Computed values

At the r²SCAN level, Cu₆Sn₅ [C2/c] (η′-phase structure, axes b < c < a, β = 98°, in shear on (100) along [010], other stresses relaxed) shows a length of the most stretched Cu–Sn bond at 17.5% shear strain of 3.155 Å, a length of the most stretched Cu–Sn bond at 19% shear strain of 3.239 Å, a length of the most stretched Cu–Sn bond at 21% shear strain of 3.333 Å and a length of the most stretched Cu–Sn bond at 24.5% shear strain of 3.465 Å.

According to rev-vdW-DF2//r²SCAN+rVV10, the ligand transfer O* + TaF5 → O-TaF4* + F*, which hands F to a top Hf atom (originally bonded to 6 O) on bare monoclinic HfO2(-111) (1.31 nm² cell) (remark: not checked against measurements; the ligand ends on another atom) has an energy of reaction at the most stable site found, referenced to the separated reactants of -2.99 eV.

At the r²SCAN level, rutile GeO₂ (P42/mnm) containing 1.5×10²¹ cm⁻³ substitutional Nb on Ge sites (4.17% site fraction) (periodic array of neutral dopants, at the undoped r2SCAN lattice) (remark: not checked against measurements) shows an average linear lattice expansion if the cell were free to relax of 0.412 %, a fractional change in the c lattice constant if the supercell were relaxed of 0.677 %, a strain ⊥ c expected on cell optimisation of 0.280 %, a lattice strain Δa/a_0 normalised by the number of dopant atoms per unit volume of 2.76 Å^3 and a calculated bandgap shift caused solely by the dopants' lattice strain of -0.189 eV.

At the PW6B95-D3(BJ)//ωB97X-D3(BJ) level, gaseous Co(OSi(OH)3)Cp shows a doublet–quartet energy difference E(doublet) − E(quartet) of 30.6 kJ mol⁻¹.

At the r²SCAN molecular dynamics level, the recoil ejection of HF from the surface of α-cristobalite SiO₂(101) (4.9 single Si–OH per nm²) modified with HF at 3.7 nm⁻² (kick along the outward normal to the group HF as a whole, which has no covalent bonds to the surface and whose F lies 0.45 Å below the highest atom, 1.63 nm² cell at 0 K) (remark: not checked against measurements; may be off, as the trajectory didn't conserve energy well) shows an estimated residual outward kinetic energy of FH(OH₂) after escape, for a recoil energy of 1.359 eV of 0.02 eV.

According to RPBE, Ru (ruthenium) [Fm3̄m] (in compression along [110], other stresses relaxed) (remark: the structure may change to another form before the highest stress; past the first instability in r2SCAN) has a compressive load per unit instantaneous area at 16% axial shortening of 103.5 GPa, a compressive load per unit instantaneous area at 17% axial shortening of 105.1 GPa, a compressive load per unit instantaneous area at 18% axial shortening of 112.3 GPa, a compressive load per unit instantaneous area at 20% axial shortening of 132.4 GPa, a compressive load per unit instantaneous area at 22% axial shortening of 160.2 GPa and a compressive load per unit instantaneous area at 24% axial shortening of 194.2 GPa.

At the RPBE//rev-vdW-DF2 level, HCOO on Cp-precovered Rh(211) (1.7 Cp/nm²) (1.78 nm² cell) (remark: the same calculation in rev-vdW-DF2 missed its lab check on clean surfaces; the search may have missed a lower arrangement of the layer; the clean surface's cell may differ in width) shows a shift in adsorption energy vs. the clean surface (positive if weaker) of -0.01 eV.

At the transition-state theory on r²SCAN+rVV10 level, the etch step CH3Cl(g) → CH3 (on 1 O) + Cl (on 1 Ti), with the surface's Ti-O parted (CH3Cl breaking its C-Cl bond) on bare anatase TiO2(001) (1.28 nm² cell) (remark: not checked against measurements; the surface is metastable, as it has a lower form) shows a log10 of the pseudo-first-order rate constant in s⁻¹ per free site, from the gas at 1 Torr and 25 °C of -3.0, a log10 of the pseudo-first-order rate constant in s⁻¹ per free site, from the gas at 1 Torr and 250 °C of -1.0, a log10 of the pseudo-first-order rate constant in s⁻¹ per free site, from the gas at 1 Torr and 600 °C of 0.3, a log10 k (k in s⁻¹) at 25 °C, starting from the adsorbed state of -1.9, a log10 k (k in s⁻¹) at 250 °C, starting from the adsorbed state of 4.1 and a log10 k (k in s⁻¹) at 600 °C, starting from the adsorbed state of 7.3.

At the LDA level, wurtzite ZnO doped with 8.33% Be on the cation sites ((0001) film at +3% biaxial strain, one quasi-random Zn44Be4O48 cell, single domain) (remark: not checked against measurements) shows a second-order elastic constant C11 of 217 GPa, a second-order elastic constant C12 of 117 GPa, a second-order elastic constant C13 of 111 GPa, a second-order elastic constant C33 of 189 GPa and a second-order elastic constant C44 of 48 GPa.

At the r²SCAN level, a tantalum interstitial defect in beta-silicon nitride [P6₃/m] (net spin 2 μB at charge +3 and 3 μB at charge +2) (remark: this method missed its lab check) shows a (+3/+2) level relative to the valence band maximum of 0.08 eV and a (+3/+2) level's depth below the conduction band minimum of 4.91 eV.

At the HISS level, an S vacancy with added N near the interface of amorphous HfO2 on monolayer MoS2 (1.5 Å into the monolayer MoS2 from interface 1) (remark: one site in one model; a nearby site is lower; a lower state of another sort isn't counted; a broken-symmetry spin state; not checked against measurements) shows an E_b(N) at constant q = -1 (vs. free N atom, E_b > 0 means bound) of 5.69 eV.

According to DD-RSH-CAM, a cobalt interstitial defect in normal spinel magnesium aluminate (remark: a lower state may be missing; less sure for a partly filled d or f shell; a charge may not be stable; the host's gap may be too wide; this method missed its lab check) has a (+1/0) level relative to the valence band maximum of 8.72 eV, a (+1/0) level's depth below the conduction band minimum of 0.52 eV, a (0/-1) level relative to the valence band maximum of 8.92 eV and a (0/-1) level's depth below the conduction band minimum of 0.32 eV.

At the binary-encounter-Bethe (BEB) theory on Hartree-Fock orbitals with an ωB97M-V threshold level, gaseous Si(OH)4 (name: tetrahydroxysilane) (remark: this method missed its lab check; its ionization threshold is unsure) shows a peak total electron-impact ionisation cross-section of 9.26 Å².

At the rev-vdW-DF2//r²SCAN+rVV10 level, the reaction Zn(C2H5)2(g) → ZnC2H5* + C2H5* (dissociative adsorption) at the two atoms of one dimer (bare As and bare As) on clean GaAs(001)(2×4)-β2 (the dimer is a top one, 2.55 nm² cell) (remark: r2SCAN+rVV10 missed its lab check on barriers) shows an activation energy with respect to the adsorbed reactant of 1.22 eV, a TS energy vs. separated reactants of 0.69 eV, a backward reaction barrier of 1.68 eV and an overall kinetic barrier (largest cumulative energy climb between any state and a later one) of 1.22 eV.

According to r²SCAN-D4/SMD//B3LYP-D4, the aqueous cleavage of the Si-O bond of Si(OH)3-OC(O)CH3 (a cluster model of deposited SiO2) by HF with H3O⁺ (3 further explicit waters, etchant at 1 mol/L, its parts already together, associative path) (remark: this method missed its lab check; in ωB97M-V/SMD it lies below a neighboring minimum, so is no barrier from that side) has a G(TS2) − G(separated reactants) for the Si–O bond-breaking step at 25 °C of 6.7 kJ mol⁻¹.

According to HSE06 ΔSCF, an O atom (bonded to 3 Zr at 1.96 to 2.18 Å; 3.3 Å from the defect's centre; 1.5 Å into the amorphous ZrO2 from the interface) at an O vacancy (charge +1; spin moment 1 μB; 2.8 Å into the amorphous ZrO2 from the interface) in a stack of a-ZrO₂/a-SiO₂ stack (remark: atoms' shifts narrowly missed their lab check; one small model of the interface; the mean of any spin-split line; includes a wider rearrangement of the stack; atoms move off their sites) has a ΔBE(O 1s) vs. the interior mean of defect-free amorphous ZrO₂ of 0.24 eV.

According to rev-vdW-DF2, CO adsorbed on Al/Co-terminated CoAl(110) precovered with 6.6 AlCl per nm² (0.91 nm² cell) (remark: this method missed its lab check on clean surfaces) has a surface binding energy of the adsorbate, E_b (negative if bound) of -2.19 eV and a shift in adsorption energy vs. the clean surface (positive if weaker) of 0.11 eV.

According to r²SCAN+rVV10, a surface O atom (bonded to H and 2 Al, and to Ga of the adsorbate; donating 2 H bonds to O; 0.2 Å above the adsorbate-free surface's top heavy atom; one of 2 alike) beside reacted Ga2Cl6 (split into 2 × Cl3Ga (on O)) on hydroxylated α-Al₂O₃(0001) surface with 15.3 bridging OH groups per nm² (coverage 0.73 per nm²) (remark: other products may be lower) has a d(O–H) of 0.99 Å, a min. O-Al bond distance of 1.93 Å, a d_max(O–Al) of 2.23 Å, a d(O–Ga_ads) of 1.94 Å and a H···O length of the shortest donated hydrogen bond of 1.93 Å.

According to ωB97M-V//ωB97X-D3(BJ), the gas-phase ligand exchange MoH(O)2Br + BH3 → MoH2(O)2 + BH2Br (remark: not checked against measurements) has a heat of reaction ΔH at 298 K of 60.6 kJ mol⁻¹, a reaction Gibbs free energy (T = 100 °C, p = 1 bar) of 58.2 kJ mol⁻¹, a reaction Gibbs free energy (T = 200 °C, p = 1 bar) of 57.7 kJ mol⁻¹, a reaction Gibbs free energy (T = 300 °C, p = 1 bar) of 57.2 kJ mol⁻¹ and a reaction Gibbs free energy (T = 400 °C, p = 1 bar) of 56.7 kJ mol⁻¹.

At the r²SCAN+rVV10 level, a bilayer of α-In2Se3-type Ga2Te3 (fourfold side down) on α-In2Se3-type Ga2Te3 (fourfold side up) with its upper layer shifted 7/12 of the cell's long diagonal from AcBbA AcCbA stacking (sites lettered from the bottom, anions in capitals, AcBbA BaAcB is at 1/3) (remark: not checked against measurements; a layer's own planes slip at some shifts, so it may keep its form only by symmetry) shows an energy relative to AcBbA BaAcB stacking of -1.27 meV per unit cell and an interlayer separation measured between the facing planes of atoms of 3.525 Å.

According to r²SCAN, the (100) surface of BeSe [F-43m] (18.1 Å slab, with a stepped cut in a cell of 5.17 × 5.17 Å, for the Se atom 0.11 Å below the outermost atom) (remark: may depend on the slab's thickness) has a net Bader charge of -1.59 e and a nearest Se–Be separation of 1.992 Å.

According to LDA, WSe₂ (6L, AbA-BcB-AbA-BcB-CaC-AbA) (sites lettered from the bottom, anions in capitals) (remark: not checked against measurements) has an average electrostatic potential at the atoms of layer 2 relative to those of layer 1 (layers numbered from the bottom) of -49.7 mV, an average electrostatic potential at the atoms of layer 3 relative to those of layer 2 (layers numbered from the bottom) of 60.8 mV, an average electrostatic potential at the atoms of layer 4 relative to those of layer 3 (layers numbered from the bottom) of -63.6 mV, an average electrostatic potential at the atoms of layer 5 relative to those of layer 4 (layers numbered from the bottom) of -65.5 mV and an average electrostatic potential at the atoms of layer 6 relative to those of layer 5 (layers numbered from the bottom) of -78.3 mV.

At the r²SCAN level, magnesium-site platinum in ordered Mg₀.₅Zn₀.₅O [Pmc2₁] (an ordered alloy) shows a r_min(Pt–O), charge state q = +3 of 1.93 Å, a platinum displacement from the lattice site in the +3 charge state of 0.36 Å, a r_min(Pt–O), charge state q = +2 of 2.02 Å, a platinum displacement from the lattice site in the +2 charge state of 0.35 Å, a r_min(Pt–O), charge state q = -1 of 2.04 Å and a platinum displacement from the lattice site in the -1 charge state of 0.74 Å.

According to LDA, ZB GaN containing 4.17% lithium and 8.33% titanium (cation basis) (stress-free, one quasi-random Ga42Ti4Li2N48 cell) (remark: the same calculation in HSE06 missed its lab check) has a calculated band gap (counting any defect levels) of 1.3 eV.

According to HISS, C_O with added H near the a-Al₂O₃/a-InGa₃Zn₂O₈ interface (1.0 Å into the amorphous InGa3Zn2O8 from interface 1) (remark: one site in one model; includes a wider rearrangement of the stack; an unsure charge correction; the passivant doesn't stay bonded at the defect; its depth differs with its charge; not checked against measurements) has an E_b(H) at constant q = +6 (vs. free H atom, E_b > 0 means bound) of 1.05 eV, a H binding energy with E_F at the valence band edge of a-InGa₃Zn₂O₈ (free-atom reference, positive = bound) of 6.33 eV and a hydrogen binding energy (positive when bound, relative to the free atom) for a midgap Fermi level in amorphous InGa₃Zn₂O₈ of 4.42 eV.

According to TASK on r²SCAN+rVV10 geometries, a polar Pca2_1 Hf₀.₅Zr₀.₅O₂(001) slab between two RuAl(110) electrodes held at the same potential (8 cation planes thick, ordered alloy, CsCl-type RuAl strained to fit the film, abrupt single-domain model, polarization counted from cubic fluorite, with 1/2 O removed and 1/2 N added for each outermost cation at its top interface, polarized away from the top interface) (remark: the same calculation in HSE06 missed its lab check) has an electron barrier Φ_e at the interface with negative bound polarization charge of 1.98 eV, an electron barrier height for polarization directed toward the interface of 1.99 eV, a hole Schottky barrier height with polarization pointing away from the interface of 3.36 eV and a p-type SBH (polarization into the interface) of 3.35 eV.

At the r²SCAN on r²SCAN+rVV10 geometries level, a Cl atom (bonded to 3 Co of the surface) of the adsorbed product of the step TiCl4 → TiCl3* + Cl* on uncovered (0001) face of cobalt (coverage 1.19 per nm²) (remark: the product may have lower forms) shows a ground-state QTAIM charge of Cl of -0.54 e, a final-state Bader charge of Cl, including the core-hole charge of -0.04 e and a core-hole-induced increase in the adsorbate's Bader electron count (overestimates CT) of 0.58.

At the r²SCAN on r²SCAN+rVV10 geometries level, a Cl atom (bonded to Si, and to W of the surface; one of 3 alike) of intact adsorbed SiCl4 on uncovered (110) face of tungsten (coverage 0.88 per nm²) (remark: at best metastable, as a reacted form is lower) shows a ground-state QTAIM charge of Cl of -0.75 e, a final-state Bader charge of Cl, including the core-hole charge of -0.17 e and a core-hole-induced increase in the adsorbate's Bader electron count (overestimates CT) of 0.61.

According to PBEsol ΔSCF on HSE06 geometries, a Si atom (bonded to 4 Si at 2.38 to 2.48 Å; 1.4 Å from the defect's centre; 0.4 Å into the Si from the interface) at an O vacancy (charge 0; 1.0 Å into the amorphous SiO2 from the interface) in a stack of SiO₂/Si(111) (remark: atoms' shifts narrowly missed their lab check; one small model of the interface; the frozen core made Si's shifts 12% too large in test molecules) has a Si 2p XPS chemical shift from the mean binding energy inside the defect-free silicon of 0.28 eV, an initial-state part of ΔE_B(Si 2p) w.r.t. the mean E_B of interior sites in the Si with the defect absent of 0.19 eV and a Si 2p BE shift due to core-hole screening, relative to the mean line inside the Si in the absence of the defect of 0.09 eV.

At the DD-r²SCAN level, a pair made of zirconium-site aluminum and oxygen-site fluorine in ordered Hf₀.₅Zr₀.₅O₂ [Pc] (an ordered alloy, in its lowest form at each charge) (remark: not checked against measurements) shows a (-1/-2) level relative to the valence band maximum of 5.98 eV, a pressure coefficient of the energy separation from the VBM up to the (-1/-2) level of 16 meV/GPa and a pressure dependence of the (-1/-2) level depth below E_C, d(E_C − E_T)/dP of -2 meV/GPa.

At the r²SCAN level, an In atom (neighbours O at 2.08, 2.10, 2.14, 2.17 and 2.34 Å; nearest metal Ga at 2.98 Å; 2.14 Å from the defect) at an O vacancy (charge +2; the missing O was bonded to 2 In and 1 Ga; nearest metals Ga at 2.0 Å, In at 2.1 Å, In at 2.5 Å, In at 3.0 Å and In at 3.2 Å) in amorphous indium gallium oxide with an atomic In:Ga ratio of 1:2 (remark: such values missed their lab check, which had only other elements; a learned potential made the glass) shows a nuclear quadrupole interaction constant C_Q(¹¹⁵In) of 310 MHz and a η (EFG) of 0.24.

At the r²SCAN level, V-doped SnO₂ (P42/mnm, 4.17% of Sn sites substituted, 1.1×10²¹ cm⁻³) (periodic array of neutral dopants, at the undoped r2SCAN lattice, no spin-orbit coupling) (remark: not checked against measurements) shows a mean energy of the third-lowest minority-spin V d level in the conduction band (above the valence band edge) of 4.92 eV, a bottom of the third-lowest minority-spin V d level in the conduction band (above the valence band edge) of 4.45 eV, a top of the third-lowest minority-spin V d level in the conduction band (above the valence band edge) of 5.39 eV, a filling of the third-lowest minority-spin V d level in the conduction band of 0.0 % and a share on V of the third-lowest minority-spin V d level in the conduction band of 42 %.